{"formula": "amorphous Ga-Zn oxide (Ga:Zn = 1:2)", "case": "Zn atom (neighbours O at 1.93, 2.00 and 2.01 Å; H at 1.82 Å; nearest metal Ga at 2.92 Å; 1.56 Å from the defect) at an O vacancy holding one H (charge 0; as H on metal; the missing O was bonded to 2 Ga and 1 Zn; nearest metals Zn at 1.6 Å, Ga at 2.0 Å, Ga at 2.6 Å, Ga at 3.2 Å and Zn at 3.2 Å)", "xc": "HSE06 on r2SCAN geometries", "remark": "not checked against measurements; a learned potential made the glass; it may ionize in a larger cell; the isotropic part lacks core polarization; this form is never the stable one in HSE06", "⁶⁷Zn isotropic hyperfine parameter A_iso [MHz]": 18.9, "⁶⁷Zn hyperfine principal value (smallest in magnitude) [MHz]": 18.1, "⁶⁷Zn hyperfine principal value (intermediate in magnitude) [MHz]": 18.4, "principal ⁶⁷Zn HFCC (largest in magnitude) [MHz]": 20.2}